At the PBEsol level, BaTiO3 in the perovskite structure with 4 Y and 4 Al substituting for Ba and Ti, respectively, per 8 f.u. (P1, one SQS, σij = 0) (remark: not checked against measurements) shows a highest zone-center optical phonon (40-atom cell, no LO-TO splitting) of 795 cm-1.